α-cristobalite SiO2(101) surface with 4.9 OCH3/nm², band of the antisymmetric C-H stretch of CH3 bonded to O (16 modes per cell), slab model with a cell area of 1.6 nm² / rev-vdW-DF2 (remark: such values missed their lab check in r2SCAN+rVV10) / harmonic wavenumber (intensity-weighted mean) 2995 cm-1
elemental silicon, gallium-vacancy complex, net spin moment: 1 μB for charge 0, 2 μB for charge -1 / DD-r²SCAN (remark: the spin is unsure; such values missed their lab check) / emission width at 0 K (electron capture at charge 0) 0.12 eV / emission width at 0 K (hole capture at charge -1) 0.09 eV
indium gallium zinc oxide (space group P2/m, #10), vanadium dopant on a gallium site, Ga and Zn ordered in rows, charge +1, spin 1/2, about Cs symmetry, nucleus: O with 1 V at 1.71 Å and 2 Zn at 2.05 Å, 1.71 Å from the atom with the most spin / r²SCAN on HSE06 geometries (remark: in a test radical the isotropic part was over 25% off the all-electron value) / isotropic ¹⁷O hyperfine coupling a 9.76 MHz / axial ¹⁷O hyperfine coupling b (A∥ = a + 2b) 1.92 MHz
amorphous InGaZnO_x (In/Ga/Zn molar ratio 1/1/4), O atom (bonded to 1 In and 3 Zn; 2.70 Å from the defect) at interstitial H (charge -1; as H on metal; nearest metals Zn at 1.7 Å, Zn at 1.8 Å, Zn at 2.4 Å, Zn at 2.6 Å and Zn at 2.6 Å) / r²SCAN (remark: not checked against measurements; a learned potential made the glass; usually not the lowest form at this charge; without the cell's charged background, about 0.2 eV higher per unit of positive charge; with the core hole its sign may differ) / initial-state O 1s binding-energy shift (relative to its element's mean in the defect-free film) 0.19 eV / initial-state O 1s binding-energy shift (relative to the same atom without the defect) -0.01 eV
gaseous ReS3⁺, singlet, cation of: rhenium trisulfide / ωB97X-D3(BJ) / harmonic wavenumber (mode 1 of 6 in ascending order) 195 cm-1 / harmonic wavenumber (mode 2 of 6 in ascending order) 211 cm-1 / harmonic wavenumber (mode 3 of 6 in ascending order) 212 cm-1 / harmonic wavenumber (mode 4 of 6 in ascending order) 584 cm-1 / harmonic wavenumber (mode 5 of 6 in ascending order) 584 cm-1 / harmonic wavenumber (mode 6 of 6 in ascending order) 618 cm-1
the reaction Al(CH3)3Br* → Al(CH3)2Br* + CH3* on W(110) / RPBE//rev-vdW-DF2 (remark: a bond is so stretched that an adsorbate may be little more than its pieces; a reactant or product has no intact minimum) / activation barrier from the adsorbed reactant 0.03 eV
reaction Ru(cymene)(tmm)* → Ru(CH2C(CH)CH2)(cymene)* + H* on Ru(0001) precovered with 10.1 H per nm², 1.59 nm² cell, cymene: p-cymene, tmm: trimethylenemethane / optB88-vdW//rev-vdW-DF2 (remark: the same calculation in rev-vdW-DF2 missed its lab check on clean surfaces' barriers; the search may have missed a lower arrangement of the layer; any barrier to entering the layer is left out) / energy of the transition state relative to the gas-phase reactant -1.02 eV
amorphous InGaZnO_x (In/Ga/Zn molar ratio 10/1/1), O atom (bonded to 3 In and 1 Zn; 2.70 Å from the defect) at interstitial H (charge -1; as a hydroxyl; nearest metals In at 2.6 Å, Zn at 2.6 Å, In at 2.7 Å, In at 2.8 Å and Zn at 2.9 Å) / HSE06 on r²SCAN geometries (remark: such values missed their lab check; a learned potential made the glass; it may ionize in a larger cell; metals trap two of the electrons, and in HSE06 such forms are almost never as stable as charge +1) / quadrupole coupling C_Q of ¹⁷O -2.10 MHz